HSE06 gives the complex formed by the O interstitial and antisite Si on the N sublattice in beta-Si₃N₄ (q = 0, S = 1/2, 3-fold coordinated N site with a mean Si–N distance of 1.74 Å, approximate C1 symmetry) (remark: this charge is never the stable one) a net unpaired spin on all nitrogen atoms combined of 0.23 electrons, a net unpaired spin on all oxygen atoms combined of 0.04 electrons and a net unpaired spin on all silicon atoms combined of 0.72 electrons.